{"compound": "NiMn5O12", "space_group": "C2/m", "method": "r2SCAN+U+rVV10", "E_f [eV atom⁻¹]": -1.58}
{"compound": "Li4OsO5", "space_group": "I4/m", "method": "r2SCAN meta-GGA", "E_f [eV atom⁻¹]": -1.82}
{"compound": "In2SnTe4", "space_group": "P-42m", "method": "r2SCAN+rVV10", "E_f [eV atom⁻¹]": -0.25}
{"compound": "Cs2Ni2PaS4", "space_group": "C2/m", "method": "r2SCAN meta-GGA", "E_f [eV atom⁻¹]": -1.30}
{"compound": "BaAgBi3", "space_group": "Pmn2_1", "method": "r2SCAN+rVV10", "E_f [eV atom⁻¹]": -0.40}
{"compound": "Ti3Ru2Zn", "space_group": "P4/mmm", "method": "r2SCAN meta-GGA", "E_f [eV atom⁻¹]": -0.63}
{"compound": "Fe2Pt3Ag", "space_group": "P4/mmm", "method": "r2SCAN meta-GGA", "E_f [eV atom⁻¹]": -0.25}
{"compound": "C7H6N2S2", "space_group": "P2_1/c", "method": "r2SCAN+rVV10", "E_f [eV atom⁻¹]": 0.04}